Computed values

Formula  System  Functional  Remark  Electronic work function [eV]  Change in work function from the unmodified surface [eV]
bare Rh(111) following fluorine adsorption, 8.0 × 10¹⁴ cm⁻² F added  surface unit cell of 0.75 nm²  RPBE//r2SCAN+rVV10  r2SCAN+rVV10 missed its lab check on level shifts; r2SCAN+rVV10's magnetism here may be an artefact  6.81  1.82